Q: What does transition-state theory on rev-vdW-DF2//r2SCAN+rVV10 give for Si3H8 adsorbed on a-Al2O3 with an OH site density of 7.2 sites/nm² (A = 1.11 nm² per cell) (remark: not checked against measurements; includes a surface proton's move; one patch of a glass that a learned potential made; the slab has a lower form)?
A: The Arrhenius activation energy Ea,des for desorption of the intact molecule, T = 250 °C is 0.61 eV, the log10 of the rate coefficient for molecular desorption in s⁻¹ at 150 °C is 10.0, the log10 of the rate coefficient for molecular desorption in s⁻¹ at 250 °C is 11.4, the log10 of the rate coefficient for molecular desorption in s⁻¹ at 350 °C is 12.3 and the log10 of the rate coefficient for molecular desorption in s⁻¹ at 450 °C is 13.0.

Q: What does LAK + Landauer transport give for the fcc Cu(111) – a-Ta2ON – fcc Cu(111) junction, a-Ta2ON melt-quenched and about 10 Å thick (minimum-energy sample among 3 small ones, layers listed bottom up, close-packed directions aligned, leads in twin orientation) (remark: the same calculation in r2SCAN missed its lab check on sharp joins of pure metals; a learned potential made the glass)?
A: The area-normalized resistance is 4.93 fΩ m², the average reflection probability R is 84.6 % and the area-normalised Landauer conductance, G/A is 0.1715 ×10¹⁵ S/m².

Task: estimate the rev-vdW-DF2//r2SCAN+rVV10 result for the etch reaction Ru(s) + 2 CO(g) → Ru(CO)2(g) of crystalline Ru (P63/mmc) (remark: only r2SCAN+rVV10 has a lab check's verdict).
Answer: overall reaction energy, normalized per atom removed 2.51 eV

Q: What does PBE0-D3(BJ) give for the gas-phase reaction GaCl2(NHtBu) → GaCl2(NH2) + Me2C=CH2?
A: The absolute value of the TS imaginary frequency is 1498 cm⁻¹, the breaking C-H bond length in the transition state is 1.248 angstrom, the breaking N-C bond length in the transition state is 2.297 angstrom and the interatomic distance between nitrogen and hydrogen in the transition state, for the bond that forms is 1.527 angstrom.

Task: estimate the r2SCAN+rVV10 result for OH on clean β-Mo2N(001) (molecular adsorbate, areal density 0.69 nm⁻²) (remark: the surface is metastable, as it has a lower form).
Answer: net charge of the adsorbed species by Bader partitioning -0.58 e, adsorbate-induced work-function shift, Δφ 0.08 eV and absolute Hirshfeld spin moment of the adsorbate 0.00 μ_B

Task: estimate the rev-vdW-DF2 result for an ordered monolayer of the amine C10H6F17N (R-NH2 → RNH2*, R = 1H,1H,2H,2H-perfluorodecyl) on adsorbate-free Cu(111) surface (Γ = 3.64 molecules nm⁻², 2/cell).
Answer: number of gauche torsions along the tails, Ng 0 per cell, average number of bonds to the surface 1 per molecule and mean bond length between adsorbate N and surface Cu 2.18 angstrom

Task: estimate the transition-state theory on HSE06-D3(BJ)//r2SCAN+rVV10 result for the reaction hexyne → C6H10(CH3)* (in which the surface's Si-C bond parts, with what it took from the surface in brackets; hexyne = 3-hexyne) on model SiOCH: methylated a-SiO2, 2.8 Si-CH3 nm⁻², 1.4 OH nm⁻² (surface cell area 1.45 nm², p = 10 Pa) (remark: r2SCAN+rVV10 missed its lab check on sticking probabilities; one patch of a glass that a learned potential made; the slab may have a lower form; with estimated vibrations).
Answer: log10 of the net turnover frequency in s⁻¹ at 150 °C, neglecting competing reactions -35.0, log10 of the net turnover frequency in s⁻¹ at 250 °C, neglecting competing reactions -28.5, log10 of the net turnover frequency in s⁻¹ at 350 °C, neglecting competing reactions -24.1 and log10 of the net turnover frequency in s⁻¹ at 450 °C, neglecting competing reactions -20.8

Task: estimate the HSE06 on r2SCAN geometries result for an O atom (bonded to 2 Ga and 1 Zn; 2.75 Å from the defect) at an O vacancy holding two H (charge +2; as one H on metal and a hydroxyl; the missing O was bonded to 2 Ga and 1 Zn; nearest metals Ga at 1.8 Å, Zn at 2.0 Å, Ga at 2.7 Å, Zn at 3.1 Å and Zn at 3.6 Å) in a-InGaZnO4 at a low density of 5.24 g/cm³ (remark: such values missed their lab check; a learned potential made the glass).
Answer: oxygen-17 quadrupolar coupling C_Q -5.26 MHz

Task: estimate the r2SCAN+rVV10 result for an isolated slab with 6 metal-atom layers built from bulk P21/c HfO2 in the (010) orientation (1 O replaced by 2 F apiece on each surface per 26 Å² cell) (remark: not checked against measurements; the k-mesh can miss a band edge).
Answer: ionisation potential averaged over the two faces 8.37 eV, average electron affinity (EA) of the top and bottom surfaces 3.61 eV and theoretical bandgap (counting any surface states) 4.8 eV

Task: estimate the r2SCAN ΔSCF result for a Ru atom occupying a Si lattice site in 4H-SiC (4H polytype, charge 0, on the Si site with 4 C at 1.89 to 1.90 Å, atom: Si with 4 C at 1.88 to 1.89 Å, 3.1 Å from the defect) (remark: such values missed their lab check; the frozen core may make Si's shifts 10 to 20% too large).
Answer: Si 2p BE shift referenced to the same crystallographic site in the pristine host -0.13 eV, ΔEB(Si 2p) relative to the perfect-crystal Si site average -0.11 eV, initial-state contribution to the Si 2p core-level shift relative to the same site in the perfect crystal -0.06 eV and final-state contribution to the Si 2p core-level shift relative to the same site in the perfect crystal -0.07 eV

Q: What does r2SCAN+rVV10 give for a T-phase (P42/nmc) ZrO2 (112) film with 8 layers of metal ions and vacuum on both sides (Miller indices referred to a 3.6 × 3.6 × 5.2 Å cell, 3 HCl adsorbed per 37 Å² surface cell on each side) (remark: not checked against measurements; it may have no barrier to the lower form; only metastable)?
A: The mean bond distance for surface chlorine with 1 nearest-neighbour cation is 2.52 angstrom, the average Bader charge of surface Cl bonded to 1 cation is -0.66 e, the mean bond distance from surface Cl to its 2 nearest-neighbor cations is 2.65 angstrom, the average Bader charge of surface Cl_2c is -0.69 e, the mean bond distance from surface O to its 3 nearest-neighbor cations is 2.08 angstrom and the average Bader charge of surface O_3c is -1.29 e.

Task: estimate the ωB97M-V/SMD//B3LYP-D4 with no outer waters result for [Co(C6H4O2)(H2O)4](aq) (octahedral, quartet, ligand bound by 2 phenolic O; ligand, in any protonation state: catecholate).
Answer: highest occupied orbital eigenvalue εH -6.999 eV, LUMO energy (may be a diffuse state) 0.555 eV, gas-to-solution transfer energy (continuum solvent model) -255.3 kJ mol⁻¹ and dipole magnitude 19.25 D

Q: What does r2SCAN give for an O atom (bonded to 4 In; 3.58 Å from the defect) at interstitial H (charge +1; as a hydroxyl; nearest metals In at 2.4 Å, In at 2.4 Å, In at 2.8 Å, In at 2.9 Å and In at 3.3 Å) in amorphous In2O3 (a-In2O3) (remark: not checked against measurements; a learned potential made the glass; without the cell's charged background, about 0.2 eV higher per unit of positive charge; with the core hole its sign may differ)?
A: The initial-state chemical shift of the O 1s binding energy from its mean in the defect-free film is 0.44 eV and the initial-state ΔBE(O 1s) vs. the same atom without the defect is -0.04 eV.

Task: estimate the r2SCAN on r2SCAN+rVV10 geometries result for a surface Ru atom (bonded to 6 Al and 4 Ru, and to O and Mo of the adsorbate; level with the adsorbate-free surface's top heavy atom) beside intact adsorbed MoO2Cl2 on clean RuAl(110) (adsorbate coverage of 1.00 per nm²) (remark: partly dissociated, with a bond stretched by over 18%; at best metastable, as a reacted form is lower).
Answer: Q_Bader of Ru (ground state) -1.32 e and Q_Bader of Ru (final state, incl. core-hole charge) -1.28 e

Task: estimate the r2SCAN+rVV10 result for Co(CO)3(NO) on a clean silicon (100) surface, p(2×2) reconstruction with asymmetric (buckled) dimers (molecular adsorbate, areal density 0.85 nm⁻²).
Answer: maximum adsorption-induced Co–C bond length change 0.151 angstrom

Task: estimate the r2SCAN+rVV10 + transition-state theory with a kT/h prefactor result for a Ga dangling bond (backed by three N) near the interface of Al2O3 on Al0.25Ga0.75N(0001) (0.9 Å into the Al0.25Ga0.75N from interface 1, the Ga face, (0001), of Al0.25Ga0.75N against Al2O3, total charge 0, reaction: Ga• + NH3 → Ga-NH2 + H) (remark: one path at one site in one model; the released atom ends up bonded, not free; not checked against measurements).
Answer: log10 of the ZPE-corrected reverse rate constant in s⁻¹ at 125 °C 8.1 and log10 of the ZPE-corrected reverse rate constant in s⁻¹ at 400 °C 10.3